amorphous In-Ga-Zn oxide (In:Ga:Zn = 1:3:6), O atom (bonded to 1 In and 3 Zn at 1.96 to 2.11 Å), defect-free, quenched sample 7 by r²SCAN with semicore states (remark: such values missed their lab check; a learned potential made the glass) => electric quadrupole coupling constant C_Q of the O-17 nucleus 1.16 MHz
interstitial O near the SiO2/Si0.5Ge0.5(001) interface, with the Si0.5Ge0.5 strained to Si, 0.9 Å into the Si0.5Ge0.5 from interface 2, bonded to 1 Ge + 1 Si at charge 0, bonded to 2 Si at charge -2, Fermi level at the VBM of Si0.5Ge0.5, against O2 molecules by HISS (remark: one site in one model; its rebonding leaves an atom further out short of a bond; its depth differs with its charge; not checked against measurements) => defect formation energy in charge state -1 -1.34 eV, defect formation energy in charge state -2 -0.27 eV
low-density amorphous InGaZnO4 (5.53 g/cm³), O atom (bonded to 3 In and 1 Zn; 2.69 Å from the defect) at an O vacancy holding two H (charge 0; as two H on metals; the missing O was bonded to 3 In and 1 Ga; nearest metals Ga at 1.9 Å, In at 2.3 Å, In at 2.4 Å, In at 2.8 Å and Zn at 3.3 Å) by DFT-r2SCAN (remark: such values missed their lab check; a learned potential made the glass; includes a lasting rearrangement of the glass) => electric quadrupole coupling constant C_Q of the O-17 nucleus 3.26 MHz, EFG tensor asymmetry 0.44
amorphous In-Ga oxide (In:Ga = 1:2), Ga atom (neighbours O at 1.80, 1.92 and 1.92 Å; H at 1.55 Å; nearest metal Ga at 2.85 Å; 1.55 Å from the defect) at an O vacancy holding one H (charge -1; as H on metal; the missing O was bonded to 2 In and 1 Ga; nearest metals In at 1.9 Å, In at 1.9 Å, Ga at 1.9 Å, In at 3.3 Å and Ga at 3.5 Å) by LAK ΔSCF on r²SCAN geometries (remark: not checked against measurements; a learned potential made the glass; metals trap two of the electrons, and in HSE06 such forms are almost never as stable as charge +1; without the cell's charged background, about 0.2 eV higher per unit of positive charge) => Ga 2p BE shift vs. mean Ga BE of the defect-free film -0.02 eV